DFT results

formula	space group	case	experiment	functional	remark	specific surface energy [J m-2]
RuIr(110) surface	P4/mmm	thickness t = 7.6 Å	-	PBEsol	-	3.46
AgCd	Pm-3m	(110) surface, 9.4 Å film	-	r2SCAN	-	0.78
AgCuS(100) surface	Cmcm	thickness t = 3.9 Å	-	PBEsol	-	0.35
FeB-type TiSi(010) surface	-	thickness t = 7.3 Å	-	PET-OMat-S (machine-learned potential)	-	1.87
Cu2HfP2(0001) surface	P-3m1	thickness t = 18.3 Å	-	WC	doubtful: it includes the strain energy of another functional's geometry	0.75
Te-I(0001) surface	-	thickness t = 4.0 Å	-	SevenNet-0+D3(BJ) (machine-learned potential)	doubtful	0.30
SbVTe4(100) surface	Pmn21	thickness t = 5.4 Å	-	PBE	doubtful: it includes the strain energy of another functional's geometry	0.11
HfZrN	Cmmm	(010) surface, 7.7 Å film	-	PET-MAD-S 1.6 (machine-learned potential)	-	2.35
tetragonal TlSe(101) surface	I4/mcm	thickness t = 10.8 Å	-	PW91	doubtful: it includes the strain energy of another functional's geometry	0.28
ordered In0.6Al0.2Ga0.2P(010) surface	Cm	thickness t = 8.1 Å	-	PET-OMat-S (machine-learned potential)	-	0.64
α-MgH2	P42/mnm	(001) surface, 18.0 Å film	-	PBEsol	-	0.79
ordered Cd0.2Zn0.8S(11-20) surface	R3m	thickness t = 5.8 Å	-	PBEsol	-	0.51
K4HgP2(11-20) surface	R-3m	thickness t = 14.0 Å	-	PBEsol	-	0.31
rock-salt SnTe(001) surface	-	thickness t = 18.9 Å	-	r2SCAN	doubtful: it includes the strain energy of another functional's geometry	0.19
SnGe4STe4	R3m	(11-20) surface, 6.3 Å film	-	PBE	-	0.32
Hg2ZnS2Se	P3m1	(11-20) surface, 10.4 Å film	-	PBE	-	0.12
TiVSi4(110) surface	F222	thickness t = 4.1 Å	-	PBE	-	1.85
NaCl(001) surface	-	thickness t = 11.2 Å	surface energy = 0.3 J/m² ((001) face, extrapolated to 0 K, cleavage or contact angle)	PBEsol	-	0.17
CuPt-ordered InGaSb2	R3m	(11-20) surface, 4.5 Å film	-	PET-OMat-S+D3(BJ) (machine-learned potential)	-	0.50
SrPd2Ge2(100) surface	I4/mmm	thickness t = 4.4 Å	-	PBEsol	-	1.00
NdRh2Si2	I4/mmm	(100) surface, 4.0 Å film	-	PBE	doubtful: it includes the strain energy of another functional's geometry	1.87
MnP-type PdGe(100) surface	-	thickness t = 11.7 Å	-	MACE-MPA-0 (machine-learned potential)	-	1.27
V4GaS8(001) surface	F-43m	thickness t = 4.9 Å	-	r2SCAN	doubtful: it includes the strain energy of another functional's geometry	0.43
MgSiAs2(010) surface	Pna21	thickness t = 8.4 Å	-	PBE	-	0.50
ScAg2Al	Fm-3m	(110) surface, 9.2 Å film	-	PBE	doubtful: it includes the strain energy of another functional's geometry	1.28
SnGe2O6(001) surface	C2/c	thickness t = 8.0 Å	-	PBE	doubtful: it includes the strain energy of another functional's geometry	1.23
Cd2ZnS2Se(100) surface	I-4m2	thickness t = 8.1 Å	-	TPSS	doubtful: it includes the strain energy of another functional's geometry	0.29
Co3Ge2(11-20) surface	P-6m2	thickness t = 7.7 Å	-	SevenNet-l3i5 (machine-learned potential)	-	1.31
VNbO4(100) surface	Imm2	thickness t = 5.9 Å	-	PBEsol	-	0.50
Li3Al2	R-3m	(0001) surface, 18.8 Å film	-	LDA	doubtful: it includes the strain energy of another functional's geometry	2.08
AgAl	P-3m1	(10-10) surface, 5.1 Å film	-	PET-OMat-S (machine-learned potential)	-	0.68
CoNiSi4(001) surface	C2/m	thickness t = 19.3 Å	-	PET-OMat-S (machine-learned potential)	-	1.60